Mo9Ge [R-3m] | r2SCAN | magnetic moment: 0.00 μB/atom
alpha-sodium aluminate | r2SCAN | magnetic moment: 0.00 μB/atom
NaDyCl4 [P2/c] | r²SCAN+rVV10 (remark: 4f moments left out) | magnetic moment: 0.00 μB/atom
GdIBr2 [C2/m] | r²SCAN+rVV10 | magnetic moment: 0.00 μB/atom